DFT results

At the r²SCAN+rVV10 with HSE06 band edges level, a Zn antisite on the Te site (ZnTe) in sphalerite zinc telluride shows a transition level ε(2-/-) measured from the VBM of 1.83 eV and a transition level ε(2-/-) measured down from the CBM of 0.49 eV. According to DD-RSH-CAM, Zr on Y's site in YZnAsO (space group P4/nmm) (remark: further charges may be stable) has a transition level ε(0/+) measured from the VBM of 1.42 eV and a transition level ε(0/+) measured down from the CBM of 0.44 eV. At the HSE level, a N monovacancy (VN) in C2H10N2O6P2Zn2 (space group #14) shows a transition level ε(-/+) measured from the VBM of 3.87 eV and a transition level ε(-/+) measured down from the CBM of 3.23 eV. According to DD-RSH-CAM, an As antisite on the Al site (AsAl) in AlSr3As3 (space group #64) has a transition level ε(2-/-) measured from the VBM of 1.46 eV and a transition level ε(2-/-) measured down from the CBM of 0.28 eV. At the DD-RSH-CAM level, interstitial H in BaPd2S4 (space group P21/m) shows a transition level ε(-/+) measured from the VBM of 1.50 eV and a transition level ε(-/+) measured down from the CBM of 0.55 eV. At the DD-RSH-CAM level, a Ca monovacancy (VCa) in CaBa2C6O6N6 (space group #148) (remark: further charges may be stable) shows a transition level ε(2-/-) measured from the VBM of 1.98 eV and a transition level ε(2-/-) measured down from the CBM of 5.83 eV. At the HSE level, P on Se's site in Sn3GeSe4 (space group Pm) (site 1a at 0.4 0 0.25) shows a transition level ε(-/0) measured from the VBM of 0.00 eV and a transition level ε(-/0) measured down from the CBM of 0.95 eV. According to DD-RSH-CAM, Al on Mg's site in Ag2MgSnS4 (space group P-42m) (remark: further charges may be stable) has a transition level ε(-/+) measured from the VBM of 2.11 eV and a transition level ε(-/+) measured down from the CBM of 0.04 eV. According to r²SCAN with HSE06 band edges, N-site C (CN) in orthorhombic magnesium germanium nitride (Wyckoff position 4a (0.1, 0.14, 0.41)) has a transition level ε(0/+) measured from the VBM of 0.68 eV, a transition level ε(0/+) measured down from the CBM of 3.46 eV, a transition level ε(-/0) measured from the VBM of 2.00 eV and a transition level ε(-/0) measured down from the CBM of 2.14 eV. According to r²SCAN with HSE06 band edges, a S antisite on the Cd site (SCd) in BeCdS2 (space group #122) has a transition level ε(0/+) measured from the VBM of 0.78 eV, a transition level ε(0/+) measured down from the CBM of 2.74 eV, a transition level ε(-/0) measured from the VBM of 2.12 eV, a transition level ε(-/0) measured down from the CBM of 1.40 eV, a transition level ε(2-/-) measured from the VBM of 2.48 eV and a transition level ε(2-/-) measured down from the CBM of 1.05 eV. According to r²SCAN with HSE06 band edges, a Sb monovacancy (VSb) in Ga2SbP (space group #122) (remark: further charges may be stable) has a transition level ε(-/+) measured from the VBM of 0.67 eV, a transition level ε(-/+) measured down from the CBM of 0.93 eV, a transition level ε(3-/-) measured from the VBM of 1.21 eV and a transition level ε(3-/-) measured down from the CBM of 0.39 eV. According to HSE, Y-site Fe (FeY) in AgYBaSe3 (space group #63) has a transition level ε(-/0) measured from the VBM of 0.37 eV and a transition level ε(-/0) measured down from the CBM of 1.70 eV. According to r²SCAN+rVV10 with HSE06 band edges, a native S interstitial (S_i) in orthorhombic bismuth sulphide has a transition level ε(2+/4+) measured from the VBM of 0.64 eV, a transition level ε(2+/4+) measured down from the CBM of 1.35 eV, a transition level ε(0/2+) measured from the VBM of 0.85 eV, a transition level ε(0/2+) measured down from the CBM of 1.13 eV, a transition level ε(2-/0) measured from the VBM of 1.71 eV and a transition level ε(2-/0) measured down from the CBM of 0.28 eV. At the HSE level, Mg on Al's site in Cu2Al2TeSe3 (space group C2) shows a transition level ε(-/0) measured from the VBM of 0.08 eV and a transition level ε(-/0) measured down from the CBM of 2.01 eV. At the DD-RSH-CAM level, Te-site N (NTe) in stannite CdCu2GeTe4 shows a transition level ε(-/0) measured from the VBM of 0.04 eV and a transition level ε(-/0) measured down from the CBM of 0.77 eV. At the DD-RSH-CAM level, an O monovacancy (VO) in gamma-YPS (Wyckoff position 2a (0, 0, 0)) (remark: further charges may be stable) shows a transition level ε(0/2+) measured from the VBM of 5.41 eV and a transition level ε(0/2+) measured down from the CBM of 3.33 eV.